First-principles data

[r2SCAN] TlBa2NpF8 (space group I-4m2): effective mass of electrons in the (001) plane = 2.8 mₑ, m_e* along c = 41 mₑ
[r2SCAN] BiY2NaO6 (space group R3, no. 146): effective mass of electrons in the (001) plane = 0.83 mₑ, m_e* along c = 0.72 mₑ
[r2SCAN+rVV10] ScCeCsS5 (space group Cmcm, no. 63): effective mass of electrons along the crystallographic a axis = 7.0 mₑ
[r2SCAN+rVV10] Pa2RaS6 (space group P-31m, no. 162): effective mass of electrons in the (001) plane = 7.0 mₑ, m_e* along c = 10 mₑ
[r2SCAN] NbNaO3 (space group Pmn2_1, no. 31): effective mass of electrons along the crystallographic a axis = 0.42 mₑ, m_e* along c = 1.0 mₑ, b-axis electron effective mass = 1.2 mₑ
[r2SCAN] ekanite (ThCa2Si8O20): effective mass of electrons in the (001) plane = 0.56 mₑ, m_e* along c = 0.53 mₑ
[r2SCAN] AgPS3 (space group C2/m): m_e* (18° from [100]) = 1.1 mₑ, b-axis electron effective mass = 1.2 mₑ, electron effective mass m_e* at 18° from the (001) normal = 2.9 mₑ
[r2SCAN+rVV10] C14H21NO4 (space group P-1, no. 2): m_e* (22° from [100]) = 9.0 mₑ, effective electron mass at 13° to the [011] direction = 23 mₑ
[r2SCAN+U] Bi3V16O32 (space group P1): effective electron mass at 20° to the [011] direction = 1.7 mₑ, electron effective mass m* along a direction tilted 13° from the reciprocal axis a* = 4.7 mₑ, effective electron mass at 9° to the [01−1] direction = 12 mₑ
[r2SCAN+rVV10] C16H32O4 (space group P-1, no. 2): effective electron mass at 12° to the [1−1−1] direction = 39 mₑ
[r2SCAN] La3AtO7 (space group Cmcm, no. 63): m_e* along c = 0.63 mₑ, b-axis electron effective mass = 14 mₑ, effective mass of electrons along the crystallographic a axis = 21 mₑ
[r2SCAN] YSiBO5 (space group P3_1, no. 144): effective mass of electrons in the (001) plane = 3.4 mₑ, m_e* along c = 2.6 mₑ